Calculations on the band of the Mo-N stretch of N bonded to C and Mo (mixed with the rock of CH3 bonded to C; C-N stretch of N bonded to C and Mo; one mode per cell) at the reacting site after the step O-H* + Mo(NtBu)2(NMe2)2 → O-Mo(NtBu)2(NMe2)* + HNMe2 on low-cristobalite SiO2(101) (single-silanol coverage: 4.9 nm⁻²) (1.6 nm² supercell) with DFT-PBEsol (remark: the product may have lower forms) yield a mean bond distance of the stretching bonds of 1.783 Å.
Calculations on the band of the antisymmetric Si-H stretch of SiH3 bonded to Si (2 modes per cell) at the reacting site after the step Si2H6(g) → Si2H5* + H* (at the two atoms of one dimer (bare Si and bare Si)) on (2×1) Si(001) with H termination everywhere else (2.4 nm² supercell) with DFT-PBEsol (remark: the product may have lower forms) yield a mean bond distance of the stretching bonds of 1.500 Å.